## CrCoS<sub>2</sub>Cl<sub>2</sub>, atomically thin sheet
PBEsol results
remark: doubtful
work function: 5.9 eV

## Al<sub>2</sub>GaInN<sub>4</sub> (P-42m), shear strain of +6.75% between the [110] and [001] directions
PBEsol results
minimum optical phonon frequency ω<sub>min</sub> at the Γ point (imaginary modes negative): 152.5 cm^-1
mean clamped-ion dielectric constant: 5.788
long-wavelength index of refraction (isotropic average): 2.406